Compound, Symmetry, System, Method, Remark, Result
Pt2Ag3(001) slab, "P42/m, tetragonal", 8.0 Å film, HSE06, doubtful: it includes the strain energy of another functional's geometry, surface energy γ 1.29 J m-2
Pb3SeTe2(010) slab, "C2/c, monoclinic", 6.7 Å film, HISS, -, electron affinity (EA) 4.40 eV
ordered TiTa0.5Nb0.5C2, "Pmmm, orthorhombic", "N replacing C (next to 2 Ta and 4 Ti), 1 in 16", r2SCAN, -, unit cell dimension a 3.115 Å; lattice parameter b 4.392 Å; c 6.234 Å; avg. dopant–NN distance (6 neighbors) 2.226 Å; ΔV_atom/V_atom -0.313 %
ScMnFe2C, "P4/mmm, tetragonal", "neutral Sc on the Mn site, 40-atom cell", PBEsol+DMFT, -, largest screened d-shell local moment in the paramagnetic phase 1.425 Bohr magnetons; maximum instantaneous local moment of a d shell 2.273 Bohr magnetons